First-principles data

r²SCAN predicts that tetragonal CuSmSb2 [P4/nmm] has a V/N of 23.6 Å³/atom. r2SCAN+rVV10 predicts that triclinic VBi3O7 [P-1] has a V/N of 15.0 Å³/atom. r²SCAN gives PbMg2GeN4 [Pmn21] a V/N of 13.3 Å³/atom. r²SCAN predicts that tetragonal ZnCd2MgTe4 [I-42m] has a V/N of 33.2 Å³/atom.